With LDA, we obtain for Ba$_2$TeSe$_2$ in I4/mmm, tetragonal a harmonic mean of the directional hole effective masses of 0.603 m_0 and a median of the energy distribution of optical transitions of 3.762 eV.
With LDA, we obtain for K2TiBr6 in I4/m (remark: doubtful) an electron effective mass of 1.55 m_0.
With r²SCAN, we obtain for Mg$_2$Mo$_4$NiRh$_5$ in I4/mmm, tetragonal (-2% isotropic strain within the (001) plane) a length of lattice vector a of 3.857 Å, a c lattice constant of 22.77 Å, a D$_{calc}$ of 9.858 g/cm³, a nearest-neighbor distance averaged over all atoms of 2.681 Å, a shortest Ni–neighbor distance in the first coordination shell of 2.714 Å and a longest Ni bond length in the first coordination shell of 2.727 Å.
Calculations on CoMn$_2$TiO$_6$ in R3, rhombohedral with HSE06 yield a magnetization M of 0.50 Bohr magnetons per atom.
With PBEsol, we obtain for YIrInGa$_4$ in P4/mmm, tetragonal a length of lattice vector a of 4.377 Å, a c lattice constant of 6.809 Å, a D$_{calc}$ of 8.592 g/cm³ and a nearest-neighbor distance averaged over all atoms of 2.688 Å.
Calculations on Mg3LuSc2N3O3 in C2/m with HISS yield a volume of 10.9 Å³ per atom.
Calculations on MnAgIn$_2$Te$_4$ in I$\bar{4}$2m, tetragonal (+3% (001) biaxial strain, out-of-plane dimension fixed) with HSE06 yield a mean density of states in a window of roughly ±0.2 eV centred on E$_F$ of 0.313 states/eV per atom, a spin polarisation near the Fermi level of -50.08 % and a largest atomic spin magnetic moment of 4.494 μB.
With rev-vdW-DF2, we obtain for HfPtS$_4$ in P1, triclinic (P = 1.5 GPa) a theoretical E$_{gap}$ of 0.70 eV.
With PBEsol, we obtain for SnCdSSe in Pmmn, orthorhombic (remark: without LO-TO splitting) a highest Γ-point phonon frequency of 192 cm^-1.
Calculations on MnIrCoSn in F$\bar{4}$3m, cubic with r²SCAN yield a volume of 14.6 Å³ per atom.
Calculations on Ga$_5$N$_4$Sb in R3m, rhombohedral with HSE06 yield a mean density of states in a window of roughly ±0.2 eV centred on E$_F$ of 0.092 states/eV per atom.
Calculations on In$_6$WO$_{12}$ in R$\bar{3}$, rhombohedral (sheared by +3.6% between the [1$\bar{1}$00] and [0001] axes) with r²SCAN yield an electron effective mass of 0.27 m_0.
With TASK, we obtain for Cd$_3$MnTe$_4$ in R3m, rhombohedral (opposite spins on successive (10$\bar{1}$0) layers) a theoretical E$_{gap}$ of 2.20 eV.
Calculations on CrVHfN$_3$ in P3m1, trigonal with SevenNet-0 (machine-learned potential) yield a volume of 9.7 Å³ per atom.
With MACE-MPA-0 (machine-learned potential), we obtain for ScGa2N3 in Amm2 (remark: without LO-TO splitting) a highest Γ-point phonon frequency of 647 cm^-1.
With MS-PBEl, we obtain for Bi$_3$MnFeSb$_3$O$_{14}$ in R$\bar{3}$m, rhombohedral (remark: not the ground state) a magnetization M of 0.41 Bohr magnetons per atom.
Calculations on Ag$_2$ZnSiSeTe$_3$ in Cm, monoclinic with HSE06 yield a theoretical minimum direct energy gap of 0.976 eV.
Calculations on Sn3SSe5 in Cm with MGGAC (remark: doubtful) yield an electron effective mass of 0.38 m_0.
With HSE06, we obtain for PbLa2Nb2O9 in I4/mmm a volume of 14.0 Å³ per atom.
Calculations on CoNi$_6$Sb in P4/mmm, tetragonal (+0.5% isotropic strain within the (110) plane) with r²SCAN yield a magnetization M of 0.59 Bohr magnetons per atom.
Calculations on Zr$_2$Mo$_2$CN$_3$ in Imm2, orthorhombic (+1% [010] uniaxial strain, lateral dimensions fixed) with r²SCAN yield a mean density of states in a window of roughly ±0.2 eV centred on E$_F$ of 0.434 states/eV per atom, a ΔE vs. the undeformed cell of 2.101 meV per atom and a uniaxial stress σ (positive in tension) of 6.168 GPa.
With r²SCAN, we obtain for Pb$_2$CdSnSe$_4$ in R$\bar{3}$m, rhombohedral an incompressibility of 56 GPa.
Calculations on Y$_8$C$_2$BiPb$_3$ in Amm2, orthorhombic (+0.8% isotropic strain within the (001) plane) with r2SCAN+rVV10 yield a mean density of states in a window of roughly ±0.4 eV centred on E$_F$ of 0.429 states/eV per atom.
With PBEsol, we obtain for Pd$_4$Al$_3$Ga$_3$ in Pm, monoclinic (Pm atomic arrangement with 61% mixed pairs) a volume of 15.8 Å³ per atom.